{"formula": "W on Ga's site with added H near the interface of amorphous SiO2 on amorphous InGaZnO4 (model 2)", "case": "2.5 Å into the amorphous InGaZnO4 from interface 1", "xc": "HISS", "remark": "one site in one model; includes a wider rearrangement of the stack; the passivant doesn't stay bonded at the defect; an unsure charge correction; its depth differs with its charge; not checked against measurements", "passivation reaction energy referenced to H2 molecules, with the Fermi level at mid-gap of amorphous InGaZnO4 (negative = exothermic) [eV]": -2.34}
{"formula": "Si replacing Zn, plus added H, near the interface of an amorphous Al2O3 layer on amorphous InGaZn4O7", "case": "2.6 Å into the amorphous InGaZn4O7 from interface 1", "xc": "DFT (r2SCAN)", "remark": "one site in one model; includes a wider rearrangement of the stack; not checked against measurements", "passivation reaction energy referenced to H2 molecules, with the Fermi level at mid-gap of amorphous InGaZn4O7 (negative = exothermic) [eV]": -0.90}
{"formula": "a Si dangling bond (backed by three O) with added H near the interface of nitrided SiO2 on Si0.75Ge0.25(110) strained to Si", "case": "6.1 Å into the amorphous SiO2 from interface 1", "xc": "hybrid DFT (HSE06)", "remark": "one site in one model; a lower structure may be missing; this method missed its lab check", "defect passivation energy with a reservoir of H2 molecules and a mid-gap Fermi level in Si0.75Ge0.25 (negative for an exothermic reaction) [eV]": -1.94}
{"formula": "Si dangling bond (backed by two Si and one O) with added H near the interface of HfO2/SiO2 on Si(001) (model 2)", "case": "0.6 Å into the Si from interface 4, the lower (001) face of Si against SiO2", "xc": "HISS", "remark": "one site in one model; a lower structure may be missing; the same calculation in HSE06 missed its lab check", "passivation reaction energy ΔEr (products minus reactants, H2 molecules as the atom reservoir, EF at mid-gap of Si) [eV]": -1.45}
{"formula": "near-interfacial V_O defect with one H atom added, a-HfO2 on a-In2O3", "case": "5.4 Å into the amorphous HfO2 from interface 1", "xc": "hybrid DFT (HSE06)", "remark": "one site in one model; a nearby site is lower; a lower state of another sort isn't counted; a lower structure may be missing; the passivant doesn't stay bonded at the defect; includes a wider rearrangement of the stack; not checked against measurements", "passivation reaction energy referenced to H2 molecules, with the Fermi level at mid-gap of amorphous In2O3 (negative = exothermic) [eV]": -3.57}
{"formula": "Si dangling bond (Si_3≡Si•) with added H near the Al2O3/Si(001) interface", "case": "0.9 Å into the Si from interface 1, the upper (001) face of Si against Al2O3", "xc": "hybrid DFT (HSE06)", "remark": "one site in one model; a lower structure may be missing; this method missed its lab check", "passivation reaction energy ΔEr (products minus reactants, H2 molecules as the atom reservoir, EF at mid-gap of Si) [eV]": -0.89}
{"formula": "N on O's site with added H near the interface of amorphous HfO2 on amorphous InGaZn4O7", "case": "0.5 Å into the amorphous InGaZn4O7 from interface 1", "xc": "HISS", "remark": "one site in one model; its depth differs with its charge; the passivant doesn't stay bonded at the defect; a nearby site is lower; a lower state of another sort isn't counted; includes a wider rearrangement of the stack; not checked against measurements", "passivation reaction energy referenced to H2 molecules, with the Fermi level at mid-gap of amorphous InGaZn4O7 (negative = exothermic) [eV]": -2.77}
{"formula": "near-interfacial V_O defect with one H atom added, a-HfO2 on a-In3GaZn2O8", "case": "2.9 Å into the amorphous In3GaZn2O8 from interface 1", "xc": "hybrid DFT (HSE06)", "remark": "one site in one model; includes a wider rearrangement of the stack; a lower structure may be missing; the passivant doesn't stay bonded at the defect; its depth differs with its charge; not checked against measurements", "passivation reaction energy referenced to H2 molecules, with the Fermi level at mid-gap of amorphous In3GaZn2O8 (negative = exothermic) [eV]": -1.54}
{"formula": "O-centered Al₂O dangling bond near the monolayer MoS2–amorphous Al2O3 interface after H addition", "case": "2.0 Å into the amorphous Al2O3 from interface 2", "xc": "HSE06+D3(BJ)", "remark": "one site in one model; a lower structure may be missing; a lower state of another sort isn't counted; not checked against measurements", "passivation reaction energy (negative if exothermic) exchanging atoms with H2 molecules (Fermi level at mid-gap of monolayer MoS2) [eV]": -2.44}
{"formula": "O-centered Hf₂O dangling bond near the monolayer WSe2–amorphous HfO2 interface after H addition", "case": "1.0 Å into the amorphous HfO2 from interface 2", "xc": "r²SCAN+rVV10", "remark": "one site in one model; a lower structure may be missing; not checked against measurements", "passivation reaction energy (negative if exothermic) exchanging atoms with H2 molecules (Fermi level at mid-gap of monolayer WSe2) [eV]": -0.70}
{"formula": "Sn replacing Ga, plus added H, near the interface of an amorphous HfO2 layer on amorphous InGaZnO4", "case": "2.9 Å into the amorphous InGaZnO4 from interface 1", "xc": "hybrid DFT (HSE06)", "remark": "one site in one model; not checked against measurements", "passivation reaction energy referenced to H2 molecules, with the Fermi level at mid-gap of amorphous InGaZnO4 (negative = exothermic) [eV]": -1.90}
{"formula": "an N dangling bond (backed by three Ga) with added H near the interface of SiO2 on GaN(1-100)", "case": "0.9 Å into the GaN from interface 2", "xc": "hybrid DFT (HSE06)", "remark": "one site in one model; a lower structure may be missing; not checked against measurements", "defect passivation energy with a reservoir of H2 molecules and a mid-gap Fermi level in GaN (negative for an exothermic reaction) [eV]": -2.59}
{"formula": "As on Ga's site with added H near the interface of Al2O3 on As-terminated In0.5Ga0.5As(001)", "case": "8.3 Å into the In0.5Ga0.5As from interface 1, the upper As-terminated (001) face of In0.5Ga0.5As against Al2O3", "xc": "HISS", "remark": "one site in one model; the passivant doesn't stay bonded at the defect; not checked against measurements", "defect passivation energy with a reservoir of H2 molecules and a mid-gap Fermi level in In0.5Ga0.5As (negative for an exothermic reaction) [eV]": 0.08}
{"formula": "complex of H with a Si dangling bond (back-bond atoms: Ge, O, Si) near the interface of HfO2/SiO2 on Si0.75Ge0.25(001) held at the in-plane lattice constant of Si", "case": "0.6 Å into the Si0.75Ge0.25 from interface 1, the upper (001) face of Si0.75Ge0.25 against SiO2", "xc": "hybrid DFT (HSE06)", "remark": "one site in one model; a lower structure may be missing; this method missed its lab check", "defect passivation energy with a reservoir of H2 molecules and a mid-gap Fermi level in Si0.75Ge0.25 (negative for an exothermic reaction) [eV]": -1.24}
{"formula": "N dangling bond (backed by two Si) with added H near the interface of SiO2 on Si3N4", "case": "6.6 Å into the amorphous Si3N4 from interface 2", "xc": "hybrid DFT (HSE06)", "remark": "one site in one model; a lower structure may be missing; not checked against measurements", "passivation reaction energy referenced to H2 molecules, with the Fermi level at mid-gap of amorphous Si3N4 (negative = exothermic) [eV]": -1.71}
{"formula": "N replacing O, plus added H, near the interface of an amorphous Al2O3 layer on amorphous InGaZnO4", "case": "2.7 Å into the amorphous InGaZnO4 from interface 2", "xc": "hybrid DFT (HSE06)", "remark": "one site in one model; includes a wider rearrangement of the stack; an unsure charge correction; its depth differs with its charge; not checked against measurements", "passivation reaction energy referenced to H2 molecules, with the Fermi level at mid-gap of amorphous InGaZnO4 (negative = exothermic) [eV]": -2.03}